[r2SCAN+U+rVV10] NiCrF6 (R-3): atomic volume = 11.2 A^3/atom
[r2SCAN+rVV10] Ta14Re2PdSe2 (I4/mmm), no spin: atomic volume = 17.6 A^3/atom
[HSE] NaLiSiN2 (Ima2): atomic volume = 12.8 A^3/atom
[HSE] potassium monofluorocarbonate (KCO2F) (Cm): atomic volume = 16.3 A^3/atom
[r²SCAN] Ca2CoNiSi6 (Amm2): atomic volume = 16.7 A^3/atom
[r²SCAN] magnesium tin nitride (MgSnN2) (P4/mmm), no spin: atomic volume = 11.0 A^3/atom
[GGA-PBEsol] NaVWO6 (Cm): atomic volume = 12.9 A^3/atom
[r2SCAN+rVV10] CsPdPS4 (I4/mcm): atomic volume = 31.6 A^3/atom